Calculated properties

We ran DFT (r2SCAN) on LiCuSiS3 in P1 (2/2 SL) and found that its harmonic average of the effective mass of holes over crystal directions is 0.983 m_e. We ran hybrid DFT (HSE06) on InBAl4P2Sb4 in Pmm2 (1/1 SL) (remark: doubtful: the gap is so narrow that the bands may be inverted) and found that its harmonic average of the effective mass of holes over crystal directions is 0.301 m_e. When MgZnS2 in P3m1 (1/1 SL) is calculated with r2SCAN+rVV10, the harmonic average of the effective mass of holes over crystal directions is 0.544 m_e. When Ca2Sn4Se3S3 in P2/m (1 + 1 superlattice) is calculated with HLE17, the harmonic average of the effective mass of holes over crystal directions is 0.264 m_e. When SrSbO2Cl in P21/m is calculated with optB88-vdW, the harmonic average of the effective mass of holes over crystal directions is 1.362 m_e. We ran DFT (PBEsol) on Ba2HFI2 in P-4m2 (1/1 SL) (remark: doubtful) and found that its harmonic average of the effective mass of holes over crystal directions is 1.994 m_e. We ran mBJ on LiBC in P63/mmc and found that its harmonic average of the effective mass of holes over crystal directions is 0.932 m_e. When PbZrO3 in Amm2 is calculated with DFT (r2SCAN), the harmonic average of the effective mass of holes over crystal directions is 0.611 m_e. When CdSiAsP in P-4 (2 + 2 superlattice) is calculated with hybrid DFT (HSE06), the harmonic average of the effective mass of holes over crystal directions is 0.254 m_e. We ran TASK on ScInN2 in P-4m2 (1 + 1 superlattice) and found that its harmonic average of the effective mass of holes over crystal directions is 1.202 m_e. We ran DFT (PBEsol) on CaPb2Se3 in Immm (remark: doubtful) and found that its harmonic average of the effective mass of holes over crystal directions is 0.236 m_e. When Y2InGaC2O2 in P3m1 (1/1 SL) is calculated with TASK, the harmonic average of the effective mass of holes over crystal directions is 0.580 m_e.